According to DFT (r2SCAN), the (11-20) surface of SrCuBi [P-6m2] (13.6 Å film) (remark: doubtful) has a work function of 3.37 eV.

According to hybrid DFT (HSE06), the (110) surface of TiRuRhIn [F-43m] (6.6 Å film) has a work function of 4.19 eV.

According to r2SCAN+rVV10, rhombohedral ScFe6Ge4 (0001) [R-3m, #166] (13.1 Å thick) (remark: not the ground state) has a work function of 5.16 eV.

At the hybrid DFT (HSE06) level, a film, in (11-20) orientation, of LaTaSi3 (thickness ≈ 9 Å, indices referred to the ordered cell, Ga substituted for the outermost Si) shows a work function of 4.31 eV.

According to DFT (PBEsol), hexagonal Zn2WMoN4 (11-20) [P-6m2, #187] (7.2 Å thick) (remark: doubtful) has a work function of 4.13 eV.

According to MS1, rhombohedral Ti2GaC (11-20) [R-3m, #166] (9.1 Å thick) has a work function of 3.25 eV.

At the DFT (PBEsol) level, a film, in (100) orientation, of LuAu3 (slab thickness of about 7 Å) shows a work function of 4.25 eV.

According to DFT (PBEsol), monoclinic Ni2AuAgSn4 (010) [C2/m, #12] (4.1 Å thick) has a work function of 4.43 eV.

At the MS-B86bl level, orthorhombic WPt3 (100) [Pmmn, #59] (9.1 Å thick) shows a work function of 5.30 eV.

According to DFT (r2SCAN), tetragonal CaRh2Ge2 (100) [I4/mmm, #139] (6.2 Å thick) has a work function of 4.22 eV.

According to DFT (r2SCAN), orthorhombic NbNiAs (100) [Pnma, #62] (6.2 Å thick) has a work function of 4.84 eV.

At the v2-sregTM level, cubic MoAl (110) [Fd-3m, #227] (8.7 Å thick) shows a work function of 4.68 eV.

According to DFT (r2SCAN), the (0001) surface of Mg2RuIn [P63/mmc] (4.2 Å film) has a work function of 3.32 eV.

According to SG4, tetragonal AgCu3 (100) [P4/nmm, #129] (5.5 Å thick) has a work function of 4.36 eV.

At the v2-sregTM level, rhombohedral Ca4Ga2Al (10-11) [R-3m, #166] (4.4 Å thick) shows a work function of 2.32 eV.

At the hybrid DFT (HSE06) level, a film, in (110) orientation, of Fe5WSi4 (thickness ≈ 8 Å, indices referred to the ordered cell, Os substituted for the outermost Fe) shows a work function of 4.96 eV.

According to DFT (PBEsol), trigonal YGaGe (11-20) [P3m1, #156] (6.2 Å thick) has a work function of 4.20 eV.

According to vdW-DF3-opt1, tetragonal SrAuZn3 (100) [I4mm, #107] (6.4 Å thick) has a work function of 3.49 eV.

According to DFT (r2SCAN), monoclinic AuCu2In4 (100) [C2/m, #12] (3.6 Å thick) has a work function of 4.00 eV.

At the HSE06+D3(BJ) level, a 2D sheet of monoclinic NbWSnS6 [Cm, #8] (1-layer slab) shows a work function of 5.94 eV.

According to HSE12s, hexagonal iron germanide (10-11) [P6/mmm, #191] (7.7 Å thick) (remark: doubtful) has a work function of 4.66 eV.

At the DFT (r2SCAN) level, tetragonal CaPt2Ga2 (100) [I4/mmm, #139] (4.1 Å thick) shows a work function of 3.70 eV.

At the DFT (PBEsol) level, tetragonal Nb2MoCo (110) [P4/mmm, #123] (6.7 Å thick) shows a work function of 4.62 eV.

At the DFT (r2SCAN) level, alpha-tungsten diphosphide (110) (8.7 Å thick) shows a work function of 4.97 eV.